First-principles data

[r2SCAN + Kubo-Greenwood on PBEsol geometries] Al (#225), randomly distributed Zn_Al substitutional defects, 5.8 per 100 lattice sites, atoms at rest, averaged over directions: residual (zero-temperature) resistivity = 1.2 μΩ·cm, residual resistivity per unit defect concentration = 0.21 μΩ cm per % of sites
[LDA + Kubo-Greenwood on PBEsol geometries] a-Ti₄₅Al₃₀N₂₅, melt-quenched, atoms at rest (remark: the same calculation in r2SCAN missed its lab check on glasses; a learned potential made the glass): residual electrical resistivity ρ_res = 210 μΩ·cm
[LDA + Kubo-Greenwood on PBEsol geometries] a-Ti₄₅Si₃₀N₂₅, melt-quenched, atoms at rest (remark: the same calculation in r2SCAN missed its lab check on glasses; quenched so fast that a real film may be bonded otherwise; a learned potential made the glass): residual electrical resistivity ρ_res = 210 μΩ·cm
[PBEsol + Kubo-Greenwood] NiAl (Pm-3m), randomly placed In atoms on Al sites, 25.0 per 100 lattice sites, or 50% of the Al sites, atoms at rest, averaged over directions (remark: over 15% unsure, as the sampled cells differ; the extrapolation to zero broadening is over 20% unsure): residual (zero-temperature) resistivity = 7.3 μΩ·cm, residual resistivity per unit defect concentration = 0.29 μΩ cm per % of sites
[LDA + Kubo-Greenwood on PBEsol geometries] a-Mo₆₀Si₁₅C₂₅, melt-quenched, atoms at rest (remark: the same calculation in r2SCAN missed its lab check on glasses; some light atoms bonded to each other; a learned potential made the glass): residual electrical resistivity ρ_res = 155 μΩ·cm
[PBEsol + Kubo-Greenwood] Ta (Im-3m), randomly placed Ni atoms on Ta sites, 12.0 per 100 lattice sites, atoms at rest, averaged over directions: residual (zero-temperature) resistivity = 49.6 μΩ·cm, residual resistivity per unit defect concentration = 4.1 μΩ cm per % of sites
[r2SCAN + Kubo-Greenwood on PBEsol geometries] Nb3Al (Pm-3n), antisite disorder, long-range order parameter 0.00, where 1 is ordered and 0 random, atoms at rest, averaged over directions (remark: not checked against measurements): residual (zero-temperature) resistivity = 116 μΩ·cm
[LDA + Kubo-Greenwood on PBEsol geometries] a-Ru₃₆W₂₄C₄₀, melt-quenched, atoms at rest (remark: the same calculation in r2SCAN missed its lab check on glasses; some light atoms bonded to each other; not fully relaxed; a learned potential made the glass): residual electrical resistivity ρ_res = 180 μΩ·cm
[LDA + Kubo-Greenwood on PBEsol geometries] a-Ti₃₀Si₄₅N₂₅, melt-quenched, atoms at rest (remark: the same calculation in r2SCAN missed its lab check on glasses; glasses richer in Si come out far too low; quenched so fast that a real film may be bonded otherwise; a learned potential made the glass): residual electrical resistivity ρ_res = 209 μΩ·cm
[LDA + Kubo-Greenwood on PBEsol geometries] ZrN (#225), randomly distributed W_Zr substitutional defects, 12.0 per 100 lattice sites, or 24% of the Zr sites, atoms at rest, averaged over directions: residual (zero-temperature) resistivity = 97.9 μΩ·cm, residual resistivity per unit defect concentration = 8.1 μΩ cm per % of sites
[r2SCAN + Kubo-Greenwood on PBEsol geometries] Ru (P63/mmc), randomly placed Co atoms on Ru sites, 12.0 per 100 lattice sites, begun with parallel moments, atoms at rest, averaged over directions, two spin channels in parallel (remark: spin mixing could raise it; functionals differ widely on it; this functional tends to overestimate metals' moments): residual (zero-temperature) resistivity = 4.2 μΩ·cm, residual resistivity per unit defect concentration = 0.35 μΩ cm per % of sites
[LDA + Kubo-Greenwood on PBEsol geometries] a-Ti₄₅Al₃₀O₂₅, melt-quenched, atoms at rest (remark: the same calculation in r2SCAN missed its lab check on glasses; a learned potential made the glass): residual electrical resistivity ρ_res = 230 μΩ·cm
[LDA + Kubo-Greenwood on PBEsol geometries] Al3Sc (Pm-3m), randomly placed Zn atoms on Al sites, 5.8 per 100 lattice sites, or 8% of the Al sites, atoms at rest, averaged over directions (remark: the extrapolation to zero broadening is over 20% unsure): residual (zero-temperature) resistivity = 6.1 μΩ·cm, residual resistivity per unit defect concentration = 1.1 μΩ cm per % of sites
[LDA + Kubo-Greenwood on PBEsol geometries] a-Ru₇₂Ta₁₈N₁₀, melt-quenched, atoms at rest (remark: the same calculation in r2SCAN missed its lab check on glasses; a learned potential made the glass): residual electrical resistivity ρ_res = 119 μΩ·cm
[PBEsol + Kubo-Greenwood] Al₂Cu (#140), randomly distributed Ar_Al substitutional defects, 2.9 per 100 lattice sites, or 4% of the Al sites, atoms at rest, averaged over directions (remark: many defects may have changed form on relaxing): residual (zero-temperature) resistivity = 27.8 μΩ·cm, residual resistivity per unit defect concentration = 9.7 μΩ cm per % of sites
[LDA + Kubo-Greenwood on PBEsol geometries] a-Ta₅₄Si₃₆N₁₀, melt-quenched, atoms at rest (remark: the same calculation in r2SCAN missed its lab check on glasses; quenched so fast that a real film may be bonded otherwise; a learned potential made the glass): residual electrical resistivity ρ_res = 179 μΩ·cm
[PBEsol + Kubo-Greenwood] amorphous Co2Si, melt-quenched, begun with parallel moments, atoms at rest, two spin channels in parallel (remark: this method missed its lab check on glasses; spin mixing could raise it; a learned potential made the glass): residual electrical resistivity ρ_res = 155 μΩ·cm
[r2SCAN + Kubo-Greenwood on PBEsol geometries] WC (#187), randomly distributed Ta_W substitutional defects, 2.9 per 100 lattice sites, or 6% of the W sites, atoms at rest, averaged over directions (remark: the extrapolation to zero broadening is over 20% unsure; may be somewhat high, as the method gives the perfect crystal a resistivity too): residual (zero-temperature) resistivity = 7.9 μΩ·cm, residual resistivity per unit defect concentration = 2.7 μΩ cm per % of sites
[LDA + Kubo-Greenwood on PBEsol geometries] a-Sc₂Al, melt-quenched, atoms at rest (remark: the same calculation in r2SCAN missed its lab check on glasses; a learned potential made the glass): residual electrical resistivity ρ_res = 196 μΩ·cm
[LDA + Kubo-Greenwood on PBEsol geometries] a-Ti₅₄Al₃₆C₁₀, melt-quenched, atoms at rest (remark: the same calculation in r2SCAN missed its lab check on glasses; some light atoms bonded to each other; a learned potential made the glass): residual electrical resistivity ρ_res = 197 μΩ·cm
[LDA + Kubo-Greenwood on PBEsol geometries] AlNi₃ (#221), O atoms randomly occupying interstitial sites, 5.8 per 100 lattice sites, begun with parallel moments, atoms at rest, averaged over directions, two spin channels in parallel (remark: not checked against measurements; spin mixing could raise it; any ferromagnetism of this host is weak, and may not be real): residual (zero-temperature) resistivity = 113 μΩ·cm, residual resistivity per unit defect concentration = 20 μΩ cm per % of sites
[LDA + Kubo-Greenwood on PBEsol geometries] Ir (Fm-3m), randomly placed Pt atoms on Ir sites, 25.0 per 100 lattice sites, atoms at rest, averaged over directions (remark: spin-orbit coupling, which is left out, would probably raise it): residual (zero-temperature) resistivity = 12.7 μΩ·cm, residual resistivity per unit defect concentration = 0.51 μΩ cm per % of sites
[LDA + Kubo-Greenwood on PBEsol geometries] W (#229), randomly distributed I_W substitutional defects, 3.0 per 100 lattice sites, atoms at rest, averaged over directions (remark: spin-orbit coupling, which is left out, would probably raise it): residual (zero-temperature) resistivity = 31.3 μΩ·cm, residual resistivity per unit defect concentration = 10 μΩ cm per % of sites
[PBEsol + Kubo-Greenwood] Cu (#225), randomly distributed Zn_Cu substitutional defects, 12.0 per 100 lattice sites, atoms at rest, averaged over directions: residual (zero-temperature) resistivity = 1.9 μΩ·cm, residual resistivity per unit defect concentration = 0.16 μΩ cm per % of sites
[LDA + Kubo-Greenwood on PBEsol geometries] TiN (#225), randomly distributed S_N substitutional defects, 2.9 per 100 lattice sites, or 6% of the N sites, atoms at rest, averaged over directions: residual (zero-temperature) resistivity = 19.6 μΩ·cm, residual resistivity per unit defect concentration = 6.8 μΩ cm per % of sites
[LDA + Kubo-Greenwood on PBEsol geometries] a-Mo₃₆Si₅₄N₁₀, melt-quenched, atoms at rest (remark: the same calculation in r2SCAN missed its lab check on glasses; the true value may be far higher, owing to localization; glasses richer in Si come out far too low; quenched so fast that a real film may be bonded otherwise; a learned potential made the glass): residual electrical resistivity ρ_res = 310 μΩ·cm
[LDA + Kubo-Greenwood on PBEsol geometries] a-Ta₃₆Si₂₄C₄₀, melt-quenched, atoms at rest (remark: the same calculation in r2SCAN missed its lab check on glasses; glasses richer in Si come out far too low; some light atoms bonded to each other; a learned potential made the glass): residual electrical resistivity ρ_res = 221 μΩ·cm
[LDA + Kubo-Greenwood on PBEsol geometries] CoSi (P213), randomly placed interstitial O atoms, 6.2 per 100 lattice sites, begun with parallel moments, atoms at rest, averaged over directions, two spin channels in parallel (remark: not checked against measurements; spin mixing could raise it; unreliable and perhaps mostly an artifact, as the method gives even the perfect crystal a sizable resistivity; the host has few or slow carriers, so it may be off severalfold): residual (zero-temperature) resistivity = 419 μΩ·cm, residual resistivity per unit defect concentration = 67 μΩ cm per % of sites
[LDA + Kubo-Greenwood on PBEsol geometries] amorphous Ti48C12N40, melt-quenched, atoms at rest (remark: the same calculation in r2SCAN missed its lab check on glasses; some light atoms bonded to each other; a learned potential made the glass): residual electrical resistivity ρ_res = 278 μΩ·cm
[PBEsol + Kubo-Greenwood] TiSi₂ (#70), randomly distributed S_Si substitutional defects, 6.2 per 100 lattice sites, or 9% of the Si sites, atoms at rest, averaged over directions (remark: over 15% unsure, as the sampled cells differ; the extrapolation to zero broadening is over 20% unsure): residual (zero-temperature) resistivity = 40.6 μΩ·cm, residual resistivity per unit defect concentration = 6.6 μΩ cm per % of sites
[r2SCAN + Kubo-Greenwood on PBEsol geometries] CoSi2 (Fm-3m), randomly placed Rh atoms on Co sites, 2.9 per 100 lattice sites, or 9% of the Co sites, atoms at rest, averaged over directions (remark: the extrapolation to zero broadening is over 20% unsure): residual (zero-temperature) resistivity = 9.2 μΩ·cm, residual resistivity per unit defect concentration = 3.2 μΩ cm per % of sites
[LDA + Kubo-Greenwood on PBEsol geometries] a-Ir₃₀Ta₄₅N₂₅, melt-quenched, atoms at rest (remark: the same calculation in r2SCAN missed its lab check on glasses; a learned potential made the glass): residual electrical resistivity ρ_res = 221 μΩ·cm